With MVS, we obtain for a Cl-on-S substitution in a sheet of Mg₂Ga₂S₂Se₃ (25% Cl doping) (remark: doubtful: the k-mesh, or the interpolation on it, may be too coarse) an electron work function of 4.00 eV.
With DFT-r2SCAN, we obtain for orthorhombic Cd₈S₃O₂SeTe₂ (Pmm2, orthorhombic) a density of 5.572 g cm⁻³, a mean nearest-neighbor separation of 2.427 Å, a length of lattice vector a of 4.181 Å, a b-axis lattice constant of 8.463 Å, a lattice parameter c of 11.47 Å and an average distance between S and its 4 nearest neighbours of 2.549 Å.
Calculations on a (100)-oriented monoclinic In₅GaAs₂Sb₄ surface (C2, monoclinic) (13.4 Å thick film) with DFT-HSE06 (remark: doubtful: it includes the strain energy of another functional's geometry) yield a surface energy γ of 0.42 J/m^2.
With DFT-HSE06, we obtain for the (100) surface of TiPtPdAu (I-4m2) (3.9 Å film) a computed band gap Eg of 0.00 eV.
With DFT-r2SCAN, we obtain for rhombohedral Zn₃AlGa₄ (R3̄m, rhombohedral) a density of 6.420 g cm⁻³, a mean nearest-neighbor separation of 2.706 Å, a length of lattice vector a of 6.007 Å, a lattice parameter c of 12.46 Å, an average distance between Ga and its 6 nearest neighbours of 2.706 Å and an average distance between Al and its 6 nearest neighbours of 2.706 Å.
With HISS, we obtain for a (110)-oriented tetragonal ordered Hf₀.₆Zr₀.₄C surface (I4/mmm, tetragonal) (6.9 Å thick film) (remark: doubtful: it includes the strain energy of another functional's geometry) a surface energy γ of 1.88 J/m^2.
With PET-OMat-S (machine-learned potential), we obtain for Ca2Pt2Cd (Immm) an E_form of -0.83 eV/atom.
With DFT-HSE06, we obtain for a (112̄0)-oriented trigonal Rb₂LiCoCl₆ surface (P3̄m1, trigonal) (6.8 Å thick film) a CBM depth below vacuum of 3.81 eV.
With r2SCAN+rVV10, we obtain for WCo7Rh (Imm2) a computed band gap Eg of 0.00 eV.
With DFT-PBEsol, we obtain for FrAlGe (P4/nmm) (remark: without LO-TO splitting) a highest Γ-point phonon frequency of 303 cm⁻¹.
Calculations on a (100)-oriented tetragonal LaPdSb₂ surface (P4/nmm, tetragonal) (6.7 Å thick film) with DFT-r2SCAN yield an electron work function of 3.97 eV.
With DFT (LDA), we obtain for a (112̄0)-oriented rhombohedral BaIrIn₂ surface (R3m, rhombohedral) (4.7 Å thick film) (remark: doubtful: it includes the strain energy of another functional's geometry) a surface energy γ of 0.89 J/m^2.
Calculations on the (001) surface of SiGe (C2/m) (6.7 Å film, hydrogen-capped) with DFT (LDA) (remark: doubtful: the cell's symmetry or starting geometry may have kept it from a lower structure) yield a VBM depth below vacuum of 5.13 eV.
With DFT-PBEsol, we obtain for a Mo-on-Zr substitution (7-fold site) in monoclinic Zr₃CoSi₃ (C2/m, monoclinic) (1 in every 18 substituted) an energy of substitution of 1.77 eV.
Calculations on a Co-on-Pt substitution (site 3 of 4) in tetragonal WPt₉In₂ (P4/mmm, tetragonal) (1 in every 18 substituted) with SOGGA (remark: doubtful) yield a net magnetic moment of the simulation cell (spin only) of 1.319 μ_B.
With DFT-r2SCAN, we obtain for the (10-10) surface of Ti6Pb2O (P-3m1) (5.1 Å film) a mean nearest-neighbor separation of 2.273 Å, a slab thickness d between the centres of the outermost atoms of 3.752 Å and a min. internuclear distance of 2.011 Å.